Simulation summary

Task: estimate the RPBE on rescaled r²SCAN geometries result for a free-standing 3.02 nm thick (0001) film of MoP (space group P-6m2) (19 atomic layers, both faces Mo-terminated, 300 K, current along [11-20]) (remark: not checked against measurements).
Answer: ballistic conductance per width (Fermi level shifted by -0.2 eV) 22.6 G₀/nm, ballistic conductance per width (Fermi level shifted by -0.1 eV) 23.6 G₀/nm, ballistic conductance per width (Fermi level shifted by +0.1 eV) 20.9 G₀/nm and ballistic conductance per width (Fermi level shifted by +0.2 eV) 20.6 G₀/nm

Task: estimate the RPBE on rescaled r²SCAN geometries result for an isolated 0.84 nm thick (110) slab of rhodium aluminide (space group Pm-3m) (4 atomic layers, 300 K, current along [001]) (remark: not checked against measurements).
Answer: ballistic conductance per width (Fermi level shifted by -0.2 eV) 7.36 G₀/nm, ballistic conductance per width (Fermi level shifted by -0.1 eV) 7.42 G₀/nm, ballistic conductance per width (Fermi level shifted by +0.1 eV) 7.57 G₀/nm and ballistic conductance per width (Fermi level shifted by +0.2 eV) 7.70 G₀/nm

Q: What does PBEsol on rescaled r²SCAN geometries give for an isolated 1.78 nm thick (110) slab of molybdenum (space group Im-3m) (8 atomic layers, with 7.1 N atoms/nm² adsorbed in an ordered layer on the top face, 300 K, current along [1-1-1]) (remark: not checked against measurements)?
A: The ballistic conductance per width (Fermi level shifted by -0.2 eV) is 23.4 G₀/nm, the ballistic conductance per width (Fermi level shifted by -0.1 eV) is 23.7 G₀/nm, the ballistic conductance per width (Fermi level shifted by +0.1 eV) is 23.2 G₀/nm and the ballistic conductance per width (Fermi level shifted by +0.2 eV) is 24.9 G₀/nm.

Q: What does r2SCAN give for an isolated 1.07 nm thick (111) slab of nickel monoaluminide (space group Pm-3m) (13 atomic layers, both faces Al-terminated, with 7.1 Cl atoms/nm² adsorbed in an ordered layer on the top face, 300 K, current along [1-21]) (remark: not checked against measurements)?
A: The ballistic conductance per width is 9.29 G₀/nm, the ballistic conductance per cross-sectional area is 0.670 ×10¹⁵ S/m², the ratio to the bulk's ballistic conductance per area is 0.640, the ratio to the bulk's conductivity (at the same constant relaxation time) is 0.505 and the ratio to the clean film's ballistic conductance (along the same crystal direction) is 0.988.

Task: estimate the r2SCAN result for a free-standing 2.34 nm thick (110) film of Ta (space group Im-3m) (10 atomic layers, 300 K, current along [1-1-1]) (remark: not checked against measurements).
Answer: ballistic conductance per width 41.9 G₀/nm, ballistic conductance per cross-sectional area 1.39 ×10¹⁵ S/m², ratio to the bulk's ballistic conductance per area 0.814 and ratio to the bulk's conductivity (at the same constant relaxation time) 0.659

Q: What does PBEsol on rescaled r²SCAN geometries give for a free-standing 1.17 nm thick (001) film of MoSi2 (space group I4/mmm) (9 atomic layers, both faces Si-terminated and cut 1.29 Å above the next Mo layer, with 9.7 H atoms/nm² adsorbed in an ordered layer on the top face, 300 K, current along [110]) (remark: not checked against measurements)?
A: The ballistic conductance per width (Fermi level shifted by -0.2 eV) is 5.29 G₀/nm, the ballistic conductance per width (Fermi level shifted by -0.1 eV) is 5.26 G₀/nm, the ballistic conductance per width (Fermi level shifted by +0.1 eV) is 5.91 G₀/nm and the ballistic conductance per width (Fermi level shifted by +0.2 eV) is 5.67 G₀/nm.

Q: What does PBEsol on rescaled r²SCAN geometries give for a free-standing 0.64 nm thick (0001) film of Ru (space group P63/mmc) (3 atomic layers, with 7.9 H atoms/nm² adsorbed in an ordered layer on the top face, 300 K, current along [1-100]) (remark: not checked against measurements)?
A: The ballistic conductance per width (Fermi level shifted by -0.2 eV) is 11.8 G₀/nm, the ballistic conductance per width (Fermi level shifted by -0.1 eV) is 12.2 G₀/nm, the ballistic conductance per width (Fermi level shifted by +0.1 eV) is 12.6 G₀/nm and the ballistic conductance per width (Fermi level shifted by +0.2 eV) is 12.8 G₀/nm.

Task: estimate the RPBE on rescaled r²SCAN geometries result for a free-standing 1.75 nm thick (11-20) film of WC (space group P-6m2) (12 atomic layers, 300 K, current along [0001]) (remark: not checked against measurements; functionals differ widely on its moments; another spin state competes).
Answer: ballistic conductance per width 7.91 G₀/nm, ballistic conductance per cross-sectional area 0.348 ×10¹⁵ S/m², ratio to the bulk's ballistic conductance per area 1.52 and ratio to the bulk's conductivity (at the same constant relaxation time) 1.04

Task: estimate the r2SCAN result for a free-standing 1.53 nm thick (111) film of CoSi2 (space group Fm-3m) (15 atomic layers, both faces Si-terminated and cut 0.77 Å above the next Co layer, 300 K, current along [10-1]) (remark: not checked against measurements).
Answer: ballistic conductance per width (Fermi level shifted by -0.2 eV) 16.7 G₀/nm, ballistic conductance per width (Fermi level shifted by -0.1 eV) 15.8 G₀/nm, ballistic conductance per width (Fermi level shifted by +0.1 eV) 15.1 G₀/nm and ballistic conductance per width (Fermi level shifted by +0.2 eV) 13.2 G₀/nm

Task: estimate the RPBE on rescaled r²SCAN geometries result for an isolated 0.18 nm thick (010) slab of titanium monosilicide (space group Pnma) (1 atomic layer, 300 K, current along [001]) (remark: not checked against measurements; partly reconstructed from the ideal cut; functionals differ widely on its moments; gapped, so only thermal carriers conduct and the value is very unsure).
Answer: ballistic conductance per width 0.0780 G₀/nm, ballistic conductance per cross-sectional area 0.0330 ×10¹⁵ S/m², ratio to the bulk's ballistic conductance per area 0.140 and ratio to the bulk's conductivity (at the same constant relaxation time) 0.0782

Task: estimate the RPBE on rescaled r²SCAN geometries result for an isolated 1.09 nm thick (110) slab of iridium (space group Fm-3m) (8 atomic layers, with 9.5 Cl atoms/nm² adsorbed in an ordered layer on the top face, 300 K, current along [001]) (remark: not checked against measurements; functionals differ widely on its moments; the adsorbed atoms are so close that they probably repel and overlap).
Answer: ballistic conductance per width 15.2 G₀/nm, ballistic conductance per cross-sectional area 1.07 ×10¹⁵ S/m², ratio to the bulk's ballistic conductance per area 0.532 and ratio to the bulk's conductivity (at the same constant relaxation time) 0.247

Q: What does RPBE on rescaled r²SCAN geometries give for an isolated 0.46 nm thick (111) slab of tungsten (space group Im-3m) (5 atomic layers, 300 K, current along [1-21]) (remark: not checked against measurements; very sensitive to the Fermi level)?
A: The ballistic conductance per width (Fermi level shifted by -0.2 eV) is 4.18 G₀/nm, the ballistic conductance per width (Fermi level shifted by -0.1 eV) is 3.94 G₀/nm, the ballistic conductance per width (Fermi level shifted by +0.1 eV) is 1.40 G₀/nm and the ballistic conductance per width (Fermi level shifted by +0.2 eV) is 2.39 G₀/nm.